Calculated properties

[PBEsol] Si substituting for Mo at the coincidence interface of tetragonal MoSi2(110) with TiN(001), one antisite atom per 1.06 nm², matched at 6:12 surface cells, rotated by 1.7°, TiN strained by 2.7% and -3.8% (remark: the same calculation in r2SCAN missed its lab check; an idealized interface, with no sites tried inside the TiN): Rice-Wang change in the work of separation per antisite atom (negative if embrittling) (antisite atom on the TiN fracture surface) = 0.37 eV
[r2SCAN on r2SCAN+rVV10 geometries] (101) face of alpha-cristobalite SiO2 carrying 4.9 hydroxyls per square nanometre as single silanols, N atom (in C12H31MoN4; bonded to C and Mo) of the adsorbed product of the step O-H* + Mo(NtBu)2(NMe2)2 → O-Mo(NtBu)(NHtBu)(NMe2)2*, coverage 0.61 per nm² (remark: the product may have lower forms): Bader charge of N (ground state) = -1.06 e, Bader charge of N (with the core hole, counting its charge) = -1.03 e, adsorbate's gain of Bader electrons with the core hole (which overstates the charge transfer) = 0.18